orthorhombic La3N2Cl3 (Cmcm)
functional: r²SCAN+rVV10
mass per unit volume: 5.13 g/cm3
decomposition energy ΔEd (compound minus competing phases): 39 meV atom⁻¹
cohesive energy Ec: 5.58 eV/atom

cubic SrSnO3 (Pm-3m)
functional: r²SCAN+rVV10
mass per unit volume: 6.36 g/cm3
cohesive energy Ec: 5.32 eV/atom
experiment: SrSnO3 (perovskite, Pnma): density 6.434 g/cm³ (from unit-cell volume)

orthorhombic MnFeAl2 (Pmmm)
functional: DFT (r2SCAN)
mass per unit volume: 5.17 g/cm3
decomposition energy ΔEd (compound minus competing phases): 29 meV atom⁻¹
cohesive energy Ec: 4.04 eV/atom
DOS at the Fermi level: 0.40 per eV per atom

tetragonal ordered HgTe0.5S0.5 (I-42d)
functional: r²SCAN+rVV10
mass per unit volume: 7.80 g/cm3
decomposition energy ΔEd (compound minus competing phases): 35 meV atom⁻¹
cohesive energy Ec: 1.93 eV/atom
DOS at the Fermi level: 0.00 per eV per atom

α-Ta2C (P-3m1)
functional: DFT (r2SCAN)
mass per unit volume: 14.99 g/cm3
cohesive energy Ec: 8.54 eV/atom
DOS at the Fermi level: 0.21 per eV per atom
experiment: density 15.1 g/cm³ (298 K); Ta2C (hexagonal): cohesive energy 8.58 eV per atom (atomization energy from thermochemical data at 298 K)

monoclinic Zn15PtO16 (Cm)
functional: r²SCANh
mass per unit volume: 6.26 g/cm3
decomposition energy ΔEd (compound minus competing phases): 94 meV atom⁻¹

tetragonal Mg4PdIn8Sn3As16 (I-4m2)
functional: DFT (r2SCAN)
mass per unit volume: 5.03 g/cm3
decomposition energy ΔEd (compound minus competing phases): 81 meV atom⁻¹
cohesive energy Ec: 3.02 eV/atom
DOS at the Fermi level: 0.12 per eV per atom

monoclinic Cu2CdSiSe3S (Cm)
functional: DFT (r2SCAN)
mass per unit volume: 5.18 g/cm3
decomposition energy ΔEd (compound minus competing phases): 7 meV atom⁻¹
cohesive energy Ec: 3.52 eV/atom

CaFe2O4 (Fd-3m)
functional: r²SCAN+U
mass per unit volume: 4.20 g/cm3
decomposition energy ΔEd (compound minus competing phases): 84 meV atom⁻¹
experiment: CaFe2O4 (Pnma): density 4.81 g/cm³

hexagonal Cr7ReN16 (P-6m2)
functional: DFT (r2SCAN)
mass per unit volume: 6.65 g/cm3
decomposition energy ΔEd (compound minus competing phases): 238 meV atom⁻¹
cohesive energy Ec: 4.80 eV/atom

tetragonal V2Ru3Be (P4/mmm)
functional: DFT (r2SCAN)
mass per unit volume: 9.17 g/cm3
decomposition energy ΔEd (compound minus competing phases): 3 meV atom⁻¹
cohesive energy Ec: 5.76 eV/atom
DOS at the Fermi level: 0.63 per eV per atom

tetragonal NaPt4Ga2 (P4_2/mnm)
functional: DFT (r2SCAN)
mass per unit volume: 13.15 g/cm3
decomposition energy ΔEd (compound minus competing phases): 38 meV atom⁻¹
cohesive energy Ec: 4.79 eV/atom
DOS at the Fermi level: 0.28 per eV per atom

cubic Ba6Mg23 (Fm-3m)
functional: r²SCAN+rVV10
mass per unit volume: 2.64 g/cm3
decomposition energy ΔEd (compound minus competing phases): -2 meV atom⁻¹
cohesive energy Ec: 1.99 eV/atom
DOS at the Fermi level: 0.63 per eV per atom

tetragonal Fe6AlGe (P4/mmm)
functional: DFT (r2SCAN)
mass per unit volume: 7.44 g/cm3
decomposition energy ΔEd (compound minus competing phases): 5 meV atom⁻¹
cohesive energy Ec: 4.56 eV/atom
DOS at the Fermi level: 0.43 per eV per atom

Cu6TiMoSe8 (P-42m)
functional: DFT (r2SCAN)
mass per unit volume: 5.48 g/cm3
decomposition energy ΔEd (compound minus competing phases): -22 meV atom⁻¹
cohesive energy Ec: 3.91 eV/atom

inverse spinel Zn2SnO4 (Imma)
functional: r²SCAN+rVV10
mass per unit volume: 6.45 g/cm3
decomposition energy ΔEd (compound minus competing phases): 13 meV atom⁻¹
cohesive energy Ec: 4.35 eV/atom
experiment: Zn2SnO4 (spinel, Fd-3m): density 6.393 g/cm³ (X-ray density)